Computed values

Crystal; Symmetry; Case; Theory; Result
tetragonal NiSiP₂; P4̄m2; +1% equibiaxial strain in (001), other strain components zero; MS2; "density of states within about 0.2 eV of the Fermi level 0.415 states/eV per atom; mean Fermi velocity 4.854 10⁵ m/s"
hexagonal MoRuSi; P6̄m2; in the unit cell of MoRuGe; DFT-r2SCAN; "density of states within about 0.2 eV of the Fermi level 0.365 states/eV per atom; mean Fermi velocity 5.329 10⁵ m/s; shear modulus (Hill average) 78.81 GPa; Young's modulus (Hill average) 211.1 GPa; elastic constant C11 359.6 GPa; elastic constant C12 249.9 GPa"
cubic UAl₂; Fd3̄m; -; TM; "density of states within about 0.2 eV of the Fermi level 1.632 states/eV per atom; spin polarisation near the Fermi level 38.73 %; largest spin moment on one atom 2.221 μB"
hexagonal FeCoSi; P6₃/mmc; -; DFT (LDA); "density of states within about 0.2 eV of the Fermi level 1.188 states/eV per atom; spin polarisation near the Fermi level -37.48 %; largest spin moment on one atom 1.568 μB"
orthorhombic Ti₅VSn₂O₂; Amm2; under 6 GPa; DFT-r2SCAN; density of states within about 0.2 eV of the Fermi level 0.630 states/eV per atom
Sr4Ni3Sb; Pmm2; -; vdW-DF2; density of states within about 0.2 eV of the Fermi level 0.612 states/eV per atom
trigonal Sn₂In₂Te₅; P3̄m1; -; MVS; density of states within about 0.2 eV of the Fermi level 0.116 states/eV per atom
cubic ZrNbMn₄; F4̄3m; ↑↑↓↓ spin order; DFT-PBEsol; "density of states within about 0.2 eV of the Fermi level 1.823 states/eV per atom; largest spin moment on one atom 0.000 μB; energy relative to the parallel start 18.47 meV per Mn atom"
HfTiRuCo; P4mm; -; DFT-r2SCAN; "density of states within about 0.2 eV of the Fermi level 0.715 states/eV per atom; mean Fermi velocity 3.100 10⁵ m/s"
hexagonal ZrGe; P6₃/mmc; optimized from the NiAs prototype; LAK; "density of states within about 0.2 eV of the Fermi level 0.335 states/eV per atom; mean Fermi velocity 4.683 10⁵ m/s"
monoclinic ZrTeSe₂; Pm; -; HSE06+D3(BJ); density of states within about 0.2 eV of the Fermi level 0.046 states/eV per atom
tetragonal LaMnSiN; P4/nmm; ε_[001] = -1.2%, uniaxial; DFT (LDA); "density of states within about 0.2 eV of the Fermi level 0.434 states/eV per atom; spin polarisation near the Fermi level 31.00 %; largest spin moment on one atom 1.253 μB; magnetocrystalline anisotropy (positive for an easy axis) 0.024 meV/atom; magnetocrystalline anisotropy per volume (positive for an easy axis) 0.257 MJ/m³; orbital moment of the most magnetic element 0.037 μB"
Sc4RuCu2Zn; R-3m; on the lattice of Sc4RuPd2Zn; TM; density of states within about 0.2 eV of the Fermi level 0.687 states/eV per atom
cubic PdTe; Fm3̄m; under biaxial strain of +1% in the (001) plane; r2SCAN+rVV10; "density of states within about 0.2 eV of the Fermi level 0.579 states/eV per atom; mean Fermi velocity 9.930 10⁵ m/s; energy relative to the unstrained cell 3.074 meV/atom; mean in-plane stress, positive in tension 2.297 GPa"
rhombohedral Rh; R3̄m; under 6 GPa; r2SCAN+rVV10; "density of states within about 0.2 eV of the Fermi level 1.437 states/eV per atom; mean Fermi velocity 4.220 10⁵ m/s"
monoclinic Si₇C; Pm; under 2.5 GPa; DFT-HSE06; density of states within about 0.2 eV of the Fermi level 0.023 states/eV per atom